Simulation summary

| crystal | symmetry | case | theory | remark | result |
|---|---|---|---|---|---|
| potassium copper zirconium oxide KCu₃Zr₂O₆ | C2/m | - | DFT-r2SCAN | - | formation energy -2.2 eV per atom |
| scandium tungsten nitride Sc₈WN₁₀ | C2/m | - | DFT-r2SCAN | - | formation energy -1.9 eV per atom |
| cobalt aluminum boride Co₂AlB₂ | Cmmm | (0 4 1) facet | RPBE | - | adsorption energy of H by RPBE -0.07 eV; adsorption energy of N by RPBE -0.13 eV; adsorption energy of H less that of N by RPBE 0.06 eV |
| RbCu3O4 | P4/mmm | - | r2SCAN+U+rVV10 | - | net magnetic moment 0.0 μB per atom |
| YNiZn₁₁ intermetallic | C2/m | - | DFT-r2SCAN | - | formation energy -0.2 eV per atom |
| calcium magnesium ruthenium oxide Ca₃Mg₂RuO₃ | P4/nmm | - | r2SCAN+rVV10 | the magnetic order is undecided | net magnetic moment 0.0 μB per atom |
| calcium nickel oxide Ca₄NiO₆ | R-3c | - | DFT-r2SCAN | - | shear modulus 72 GPa; Young's modulus 181 GPa |
| sodium tin arsenide NaSn₂As₂ | R-3m | - | DFT (LDA) | - | bulk modulus 42 GPa |
| Co₃RhSn₄ intermetallic | P-62m | - | DFT-r2SCAN | - | largest atomic moment 1.25 μB; magnetisation 0.00 T; size of the spin polarisation at Fermi level 0.00 %; lead of parallel spins over the best other order -31 meV per magnetic atom |
| Y₂GeTe₄ | R-3m | - | r2SCAN+rVV10 | - | density 5.59 g/cm³; energy above competing phases 97 meV/atom; cohesive energy 4.38 eV/atom |
| Zn₂GeTe₄(10-16) slab | P-3m1 | - | r2SCAN+rVV10 | - | work function 5.3 eV |
| cesium bismuth oxide Cs₃BiO | P3₁ | - | DFT-HSE06 | - | theoretical band gap 1.3 eV |
| calcium magnesium telluride CaMg₂Te₃ | P6₃/mmc | - | DFT-HSE06 | - | theoretical least direct gap 2.84 eV |
| lithium zinc gallium oxide LiZn₃GaO₅ | Pna2₁ | (0 1 0) facet | DFT-r2SCAN | - | surface energy 1.2 J/m² |
| GaHfSe3 | R3m | - | r2SCAN+rVV10 | - | formation energy -1.2 eV per atom |
| LiCa2CeSeS3 | Cmcm | - | DFT-r2SCAN | - | density 3.67 g/cm³; energy above competing phases 52 meV/atom; cohesive energy 4.83 eV/atom |
| rubidium scandium oxide RbScO₂ | P2₁2₁2₁ | - | DFT-r2SCAN | - | formation energy -2.9 eV per atom |
| scandium selenide Sc₂Se₃ | R-3m | - | r2SCAN+D4 | - | formation energy -1.9 eV per atom |
| La₂SiO₂N₂ | Pnma | - | DFT-r2SCAN | - | density 6.08 g/cm³; energy above competing phases 64 meV/atom; cohesive energy 6.47 eV/atom |
| barium tantalum oxide Ba₅Ta₄O₁₄ | Amm2 | - | DFT-r2SCAN | - | theoretical band gap 0.0 eV |
| cesium palladium sulfide CsPd₃S₄ | P6/mmm | - | DFT-r2SCAN | - | volume 27 Å³ per atom |
| InNb₈Hf₄Si₁₂Sb₈Te₄ | Cmmm | - | r2SCAN+rVV10 | - | net magnetic moment 0.0 μB per atom |
| ordered K₀.₅Na₀.₅GaO₂ | I-4 | - | DFT-HSE06 | - | theoretical band gap 4.6 eV |
| La4CuGaAs2F2 | P63/mmc | - | DFT-r2SCAN | - | shear modulus 33 GPa; Young's modulus 87 GPa |